Within PBE, the Co-Ag compound CoAg (Pm-3m) is found to have a magnetic moment of 0.81 Bohr magnetons per atom.

the Fe-Co-Ni compound Fe2CoNi (Pmmm) (+3% equibiaxial strain in (100)) was studied in PBEsol, where its magnetic moment equals 1.83 Bohr magnetons per atom.

Within PBE+U, CsPdFeF5 (Imma) is found to have a magnetic moment of 0.00 Bohr magnetons per atom.

the potassium lead vanadium oxide KPbVO4 (Pnma) was studied in r2SCAN, where its magnetic moment equals 0.00 Bohr magnetons per atom.